DFT results

## Sr2SnO2S2 (C2/m)
MACE-MPA-0 (machine-learned potential) results
shear modulus (Hill average): 24.72 GPa
Young's modulus (Hill average): 64.27 GPa
Poisson's ratio (Hill average): 0.300
longitudinal speed of sound in a polycrystal: 4.339 km/s
transverse speed of sound in a polycrystal: 2.319 km/s
elastic Debye temperature: 283.5 K

## SnGe<sub>5</sub>Se<sub>6</sub> (P2/m)
PET-OMat-S (machine-learned potential) results
shear modulus (Hill average): 31.06 GPa
Young's modulus (Hill average): 78.15 GPa
Poisson's ratio (Hill average): 0.258
longitudinal speed of sound in a polycrystal: 4.122 km/s
transverse speed of sound in a polycrystal: 2.354 km/s
elastic Debye temperature: 271.6 K

## Li2HgGeTe2S2 (C2)
PET-OMAD-S+D3(BJ) (machine-learned potential) results
shear modulus (Hill average): 12.03 GPa
Young's modulus (Hill average): 32.43 GPa
Poisson's ratio (Hill average): 0.348
longitudinal speed of sound in a polycrystal: 3.146 km/s
transverse speed of sound in a polycrystal: 1.519 km/s
elastic Debye temperature: 175.8 K

## ZrCd2 (I41/amd)
PET-OMat-S (machine-learned potential) results
shear modulus (Hill average): 31.55 GPa
Young's modulus (Hill average): 83.87 GPa
elastic constant C11: 104.5 GPa
elastic constant C12: 75.00 GPa
elastic constant C13: 69.00 GPa
elastic constant C33: 102.1 GPa

## PbZn<sub>3</sub>Te<sub>4</sub> (P-43m), at the lattice parameters of Cd<sub>3</sub>PbTe<sub>4</sub>
PBEsol results
shear modulus (Hill average): 7.50 GPa
Young's modulus (Hill average): 19.92 GPa
elastic constant C11: 32.04 GPa
elastic constant C12: 12.95 GPa
elastic constant C44: 6.38 GPa
Poisson's ratio (Hill average): 0.328

## ZnLi<sub>4</sub>P<sub>2</sub> (R-3m)
MACE-MPA-0 (machine-learned potential) results
shear modulus (Hill average): 15.29 GPa
Young's modulus (Hill average): 40.15 GPa
elastic constant C11: 72.65 GPa
elastic constant C12: 20.48 GPa
elastic constant C13: 10.20 GPa
elastic constant C33: 95.92 GPa

## C<sub>14</sub>H<sub>10</sub>B<sub>2</sub>Cl<sub>4</sub>O<sub>4</sub> (P-1)
rVV10 results
shear modulus (Hill average): 4.31 GPa
Young's modulus (Hill average): 11.65 GPa
Poisson's ratio (Hill average): 0.352

## Hf3Pt5 (Pbam)
PBEsol results
shear modulus (Hill average): 38.41 GPa
Young's modulus (Hill average): 108.7 GPa
Poisson's ratio (Hill average): 0.415
longitudinal speed of sound in a polycrystal: 3.808 km/s
transverse speed of sound in a polycrystal: 1.449 km/s
elastic Debye temperature: 189.8 K

## ZrPt2 (Immm)
SevenNet-0 (machine-learned potential) results
shear modulus (Hill average): 27.08 GPa
Young's modulus (Hill average): 77.10 GPa
Poisson's ratio (Hill average): 0.423

## Li<sub>5</sub>PTe (P4/mmm)
MACE-MPA-0 (machine-learned potential) results
shear modulus (Hill average): 27.07 GPa
Young's modulus (Hill average): 66.25 GPa
elastic constant C11: 88.94 GPa
elastic constant C12: -1.10 GPa
elastic constant C13: 28.78 GPa
elastic constant C33: 69.79 GPa

## Ti3Bi2Sb (Cmcm)
MACE-MPA-0 (machine-learned potential) results
shear modulus (Hill average): 50.86 GPa
Young's modulus (Hill average): 125.8 GPa
Poisson's ratio (Hill average): 0.236
longitudinal speed of sound in a polycrystal: 4.102 km/s
transverse speed of sound in a polycrystal: 2.410 km/s
elastic Debye temperature: 285.6 K

## AlPtRuTi (I-4m2)
SevenNet-0 (machine-learned potential) results
remark: doubtful: it relaxed to a cell whose proportions differ from the given one's by over 8%
shear modulus (Hill average): 23.84 GPa
Young's modulus (Hill average): 68.78 GPa
Poisson's ratio (Hill average): 0.443
longitudinal speed of sound in a polycrystal: 4.691 km/s
transverse speed of sound in a polycrystal: 1.505 km/s
elastic Debye temperature: 208.6 K

## Co3Pt2Ni3 (R3m)
PET-OMat-S (machine-learned potential) results
shear modulus (Hill average): 98.37 GPa
Young's modulus (Hill average): 255.4 GPa
elastic constant C11: 383.6 GPa
elastic constant C12: 150.5 GPa
elastic constant C13: 117.5 GPa
elastic constant C33: 361.6 GPa

## Co<sub>3</sub>Sc<sub>4</sub> (R-3m)
SevenNet-0 (machine-learned potential) results
shear modulus (Hill average): 27.31 GPa
Young's modulus (Hill average): 73.84 GPa
elastic constant C11: 133.4 GPa
elastic constant C12: 76.34 GPa
elastic constant C13: 66.86 GPa
elastic constant C33: 87.58 GPa

## K<sub>2</sub>Se<sub>5</sub> (C2/m)
MACE-MPA-0 (machine-learned potential) results
shear modulus (Hill average): 6.03 GPa
Young's modulus (Hill average): 16.22 GPa
Poisson's ratio (Hill average): 0.344
longitudinal speed of sound in a polycrystal: 2.639 km/s
transverse speed of sound in a polycrystal: 1.286 km/s
elastic Debye temperature: 137.3 K

## In<sub>2</sub>La<sub>6</sub>N (Fm-3m)
PET-OMat-S (machine-learned potential) results
shear modulus (Hill average): 19.24 GPa
Young's modulus (Hill average): 49.66 GPa
elastic constant C11: 58.39 GPa
elastic constant C12: 30.02 GPa
elastic constant C44: 23.60 GPa
Poisson's ratio (Hill average): 0.290

## Cd<sub>2</sub>Hg<sub>2</sub>S<sub>3</sub>Te (Cm)
Stillinger-Weber (force field) results
shear modulus (Hill average): 26.24 GPa
Young's modulus (Hill average): 68.49 GPa
Poisson's ratio (Hill average): 0.305
longitudinal speed of sound in a polycrystal: 3.780 km/s
transverse speed of sound in a polycrystal: 2.002 km/s
elastic Debye temperature: 222.2 K

## Rb<sub>3</sub>SiH<sub>7</sub> (P4/mbm)
PET-MAD-S 1.6 (machine-learned potential) results
shear modulus (Hill average): 8.60 GPa
Young's modulus (Hill average): 22.21 GPa
elastic constant C11: 25.84 GPa
elastic constant C12: 16.85 GPa
elastic constant C13: 7.72 GPa
elastic constant C33: 43.44 GPa

## MoPO4 (Cmcm), at 15 GPa
PBEsol results
remark: not the ground state
shear modulus (Hill average): 66.40 GPa
Young's modulus (Hill average): 174.2 GPa
largest spin moment on one atom: 2.495 μB
Poisson's ratio (Hill average): 0.312
longitudinal speed of sound in a polycrystal: 6.853 km/s
transverse speed of sound in a polycrystal: 3.583 km/s

## CuSbN<sub>2</sub> (I-42d)
vdW-DF2 results
shear modulus (Hill average): 40.00 GPa
Young's modulus (Hill average): 105.8 GPa
elastic constant C11: 126.5 GPa
elastic constant C12: 82.33 GPa
elastic constant C13: 84.15 GPa
elastic constant C33: 145.7 GPa

## GaCd<sub>2</sub>NaO<sub>4</sub> (I-42m)
MACE-MPA-0 (machine-learned potential) results
shear modulus (Hill average): 24.02 GPa
Young's modulus (Hill average): 65.31 GPa
elastic constant C11: 118.1 GPa
elastic constant C12: 65.22 GPa
elastic constant C13: 72.09 GPa
elastic constant C33: 74.30 GPa

## ZnLi<sub>3</sub>Sc<sub>4</sub> (P4/mmm)
MACE-MPA-0 (machine-learned potential) results
shear modulus (Hill average): 22.03 GPa
Young's modulus (Hill average): 55.61 GPa
elastic constant C11: 57.70 GPa
elastic constant C12: 32.20 GPa
elastic constant C13: 29.74 GPa
elastic constant C33: 53.10 GPa

## HfCdTlKS<sub>4</sub> (I222)
PET-OMat-S+D3(BJ) (machine-learned potential) results
shear modulus (Hill average): 9.17 GPa
Young's modulus (Hill average): 24.84 GPa
Poisson's ratio (Hill average): 0.355
longitudinal speed of sound in a polycrystal: 2.715 km/s
transverse speed of sound in a polycrystal: 1.287 km/s
elastic Debye temperature: 147.7 K

## TiGeSe (P4/nmm)
PET-OMAD-S (machine-learned potential) results
shear modulus (Hill average): 68.81 GPa
Young's modulus (Hill average): 171.1 GPa
elastic constant C11: 190.1 GPa
elastic constant C12: 88.38 GPa
elastic constant C13: 65.95 GPa
elastic constant C33: 181.2 GPa

## MoMnO<sub>4</sub> (C2/c)
rVV10 results
remark: not the ground state
shear modulus (Hill average): 30.71 GPa
Young's modulus (Hill average): 78.75 GPa
largest spin moment on one atom: 4.089 μB
Poisson's ratio (Hill average): 0.282

## Hg<sub>2</sub>CdMgSe<sub>4</sub> (I-42m)
SevenNet-0 (machine-learned potential) results
shear modulus (Hill average): 12.61 GPa
Young's modulus (Hill average): 34.51 GPa
elastic constant C11: 54.14 GPa
elastic constant C12: 38.75 GPa
elastic constant C13: 38.65 GPa
elastic constant C33: 53.14 GPa

## HfNb<sub>3</sub>O<sub>8</sub> (Pmmm)
MACE-MPA-0 (machine-learned potential) results
shear modulus (Hill average): 71.75 GPa
Young's modulus (Hill average): 194.0 GPa
Poisson's ratio (Hill average): 0.352
longitudinal speed of sound in a polycrystal: 6.939 km/s
transverse speed of sound in a polycrystal: 3.318 km/s
elastic Debye temperature: 479.6 K

## Hg<sub>4</sub>SrGe<sub>3</sub> (P4/mmm)
MACE-MPA-0 (machine-learned potential) results
shear modulus (Hill average): 6.06 GPa
Young's modulus (Hill average): 17.29 GPa
elastic constant C11: 45.06 GPa
elastic constant C12: 34.75 GPa
elastic constant C13: 35.90 GPa
elastic constant C33: 43.90 GPa

## Ga<sub>6</sub>NP<sub>4</sub>As (P3m1)
GFN1-xTB (tight binding) results
shear modulus (Hill average): 35.29 GPa
Young's modulus (Hill average): 90.44 GPa
elastic constant C11: 121.1 GPa
elastic constant C12: 50.18 GPa
elastic constant C13: 34.70 GPa
elastic constant C33: 138.9 GPa

## TaMoRuNi5 (Pmm2)
SevenNet-0 (machine-learned potential) results
shear modulus (Hill average): 51.04 GPa
Young's modulus (Hill average): 142.5 GPa
Poisson's ratio (Hill average): 0.396
longitudinal speed of sound in a polycrystal: 5.175 km/s
transverse speed of sound in a polycrystal: 2.146 km/s
elastic Debye temperature: 310.9 K

## Al<sub>5</sub>Co<sub>4</sub>Zr (P4/mmm)
MACE-MPA-0 (machine-learned potential) results
shear modulus (Hill average): 97.74 GPa
Young's modulus (Hill average): 244.7 GPa
elastic constant C11: 258.4 GPa
elastic constant C12: 116.8 GPa
elastic constant C13: 116.1 GPa
elastic constant C33: 265.6 GPa

## ZrMo2SiC4 (P3m1)
PET-OMAD-S (machine-learned potential) results
shear modulus (Hill average): 77.92 GPa
Young's modulus (Hill average): 206.2 GPa
elastic constant C11: 347.1 GPa
elastic constant C12: 199.6 GPa
elastic constant C13: 112.9 GPa
elastic constant C33: 256.3 GPa